Formula  Symmetry  Case  Theory  Calculated VBM–CBM gap [eV]
Pt8NiPd  P4/m  +1.6% biaxial strain in the (001) plane, other dimensions held  hybrid DFT (HSE06)  0.00